DFT results

PBEsol gives the band of the bend of OH bonded to two Hf (the lower in wavenumber of 2 such; 2 modes per cell) at the reacting site before the step O-H* + HfBr4 → O-HfBr3* + HBr on hydroxylated monoclinic HfO2(-111) with terminal and bridging OH densities of 2.3 and 2.3 nm⁻² respectively (A_cell = 1.3 nm²) (remark: not checked against measurements) an infrared intensity I_⊥ (per cell, field perpendicular to the surface plane) of 43 km/mol.